Calculated properties

Crystal & Space group & System & measured & Functional & Remark & Result \\
\hline
orthorhombic AcScO$_3$ & Imma & neutral Ac antisite on the Sc site, 30-site supercell, all Δμ = 0 relative to the elemental phases & - & optB86b-vdW & doubtful: it includes the strain energy of another functional's geometry & energy of formation 4.44 eV \\
rhombohedral ordered In$_{0.75}$Al$_{0.25}$As & R$\bar{3}$m & - & - & HSEsol & - & density of states within about 0.4 eV of the Fermi energy 0.401 states/eV per atom \\
(1 1 1)-oriented antifluorite Mg$_2$Ge surface & - & d$_{slab}$ = 14.7 Å & - & PBEsol+D3(BJ) & - & electron affinity (EA) 2.94 eV \\
BaSr2Cu & R3m & - & - & r2SCAN meta-GGA & - & lattice parameter a 4.462 Å; cell parameter along the c axis 32.69 Å \\
monoclinic Zn$_3$Mo$_2$O$_9$ & P2$_1$/m & Bi at the Zn position (site 2 of 3), substitution level 1/6 & - & SOGGA11 & doubtful: differences from other cells or methods may come from unequal k-meshes, smearings or other settings & maximum spin magnetic moment on a single atom 0.381 μB \\
LaY5Al4 & P4/mmm & - & - & DFT (PBEsol) & without LO-TO splitting & highest optical phonon frequency at Γ 238 cm⁻¹ \\
Hf2RuAu6 & C2/m & - & - & PET-OMat-S (machine-learned potential) & - & average volume per atom 17.9 Å³ per atom \\
triclinic Mg$_2$CuAs$_2$O$_8$ & P$\bar{1}$ & neutral O vacancy defect (site 4 of 4), supercell size: 26 atoms & - & r2SCAN meta-GGA & - & total magnetization of the cell 2 μB; maximum spin magnetic moment on a single atom 0.690 μB \\
(11$\bar{2}$0)-oriented hexagonal HfCu$_2$ surface & P6/mmm & d$_{slab}$ = 12.7 Å & - & vdW-DF3-opt2 & - & theoretical band-gap energy 0.00 eV \\
orthorhombic Ga$_2$AlAsSb$_2$ & C222 & - & - & SCAN & - & theoretical widest gap in the density of states around E$_F$ 0.353 eV; theoretical highest occupied to lowest unoccupied eigenvalue gap 0.353 eV \\
TaSe2 & P-6m2 & Sr substituting for Ta (site 3 of 3), 1 in 16 & - & r2SCAN+D3(BJ) & - & lattice parameter a 3.494 Å; cell parameter along the c axis 25.58 Å; ⟨d⟩ from the doped site to its 6 NNs 2.819 Å; volume change per atom 2.298 % \\
PdAu2Ag5 & Pbam & neutral Au-on-Pd antisite, 32-atom cell, from the pure elements & - & r2SCAN-L & doubtful: it includes the strain energy of another functional's geometry & energy of formation 0.27 eV \\
BaSr2S3 & C2/c & - & - & HSE12s & - & bulk modulus B$_0$ 50 GPa \\
TaFeTe2 & P3m1 & - & - & optB86b-vdW & - & density of states within about 0.2 eV of the Fermi energy 0.545 states/eV per atom; ⟨v$_F$⟩ 1.834 10⁵ m/s; DOS spin polarization near E$_F$ -46.93 %; maximum spin magnetic moment on a single atom 0.816 μB \\
AlB2-type TiB2 & P6/mmm & - & a = 3.025, c = 3.233 Å (AlB2 type) & r2SCAN meta-GGA & - & lattice parameter a 3.025 Å; cell parameter along the c axis 3.222 Å \\
tetragonal ScCrO$_4$ & I4$_1$/amd & vanadium at the Cr position, substitution level 1/6 & - & r2SCAN+rVV10 & - & density of states within about 0.4 eV of the Fermi energy 0.263 states/eV per atom; DOS spin polarization near E$_F$ 99.64 %; total magnetization of the cell 5 μB; maximum spin magnetic moment on a single atom 0.868 μB \\
monoclinic ordered LaTe$_{0.75}$S$_{1.25}$ & P2 & - & - & optB88-vdW & - & density of states within about 0.4 eV of the Fermi energy 0.079 states/eV per atom \\
tetragonal ordered WGe$_{0.25}$Si$_{1.75}$ & P4mm & - & - & SOGGA & - & density of states within about 0.4 eV of the Fermi energy 0.145 states/eV per atom \\
triclinic Ag$_5$Al$_2$ & P$\bar{1}$ & In at the Al position, substitution level 1/8 & - & DFT (PBEsol) & - & density of states within about 0.4 eV of the Fermi energy 0.275 states/eV per atom \\
orthorhombic MnSn$_4$ & Fmmm & neutral interstitial Mn, supercell size: 30 atoms & - & DFT-LDA & - & density of states within about 0.4 eV of the Fermi energy 0.577 states/eV per atom; DOS spin polarization near E$_F$ -5.06 %; total magnetization of the cell 3.102 μB; maximum spin magnetic moment on a single atom 3.240 μB \\
cubic ordered Ba$_{0.5}$Sr$_{0.5}$Al$_2$ & F$\bar{4}$3m & K at the Sr position, substitution level 1/4 & - & WC & doubtful: it includes the strain energy of another functional's geometry & substitutional energy 1.24 eV \\
rhombohedral Mg$_2$SbAsSe$_6$ & R3 & - & - & r2SCAN+rVV10 & doubtful: it includes the strain energy of another functional's geometry & ΔE$_{mix}$ vs. R$\bar{3}$ MgSbSe$_3$ and R$\bar{3}$ MgAsSe$_3$ 2.246 meV/atom \\
trigonal TiMo$_2$Se$_6$ & P3m1 & neutral Mo vacancy defect (site 1 of 2), 36-site supercell, all Δμ = 0 relative to the elemental phases & - & HSE06 hybrid DFT & doubtful: it includes the strain energy of another functional's geometry & energy of formation 6.22 eV \\
orthorhombic Hf$_2$MoPtSi$_2$ & Pmn2$_1$ & - & - & optB88-vdW & - & density of states within about 0.4 eV of the Fermi energy 0.552 states/eV per atom \\